Simulation summary

We ran r2SCAN + Landauer transport on Ta at the Σ5 (310)[001] symmetric tilt grain boundary in fcc Cu (substituting for Cu, 1.24 solute atoms per nm²) (remark: this method missed its lab check on pure metals' clean boundaries; may not be converged) and found that its excess specific resistance relative to the clean boundary is 0.204 fΩ m², its Sharvin-corrected specific resistance is 0.356 fΩ m², its electron reflection coefficient R (mean) is 29.0 % and its ballistic Landauer conductance per unit area is 0.8126 ×10¹⁵ S/m².

We ran r2SCAN + Landauer transport on Ni at the Σ3 (112)[1-10] symmetric tilt grain boundary (coherent twin) in bcc Mo (substituting for Mo, 1.37 solute atoms per nm²) (remark: this method missed its lab check on pure metals' clean boundaries; may not be converged) and found that its excess specific resistance relative to the clean boundary is 0.048 fΩ m², its Sharvin-corrected specific resistance is 0.709 fΩ m², its electron reflection coefficient R (mean) is 45.9 % and its ballistic Landauer conductance per unit area is 0.6484 ×10¹⁵ S/m².

We ran PBEsol + Landauer transport on Cu at the (11-21)[1-100] symmetric tilt boundary in hexagonal close-packed Ru (taking the place of ruthenium atoms, 4.77 solute atoms per square nanometre) (remark: the same calculation in r2SCAN missed its lab check on pure metals' clean boundaries; may not be converged) and found that its excess specific resistance relative to the clean boundary is 0.179 fΩ m², its Sharvin-corrected specific resistance is 0.576 fΩ m², its electron reflection coefficient R (mean) is 47.4 % and its ballistic Landauer conductance per unit area is 0.8230 ×10¹⁵ S/m².